Simulation summary

* ordered Sn0.5Ge0.5Pb2 (P3m1): PET-OMAD-S (machine-learned potential) formation energy 0.23 eV/atom
* NaLa2TaO6 (P21/c), -2.4% biaxial strain in the (010) plane: CHGNet 0.3.0 (machine-learned potential) volume 13.9 Å³/atom
* Al2 N1 P1 (P-4m2): vdW-DF3-opt2 calculated band gap 1.38 eV
* Cd1 Se4 Sn3 (Pm-3m): DFT-PBEsol density of states within about 0.4 eV of the Fermi level 0.175 states/eV per atom, shear modulus (Hill average) 26.74 GPa, Young's modulus (Hill average) 69.65 GPa, highest zone-centre vibration of the computed cell 107.8 cm⁻¹, energy of mixing from CdSe and SnSe in the Fm-3m structure 8.946 meV/atom, Poisson's ratio (Hill average) 0.302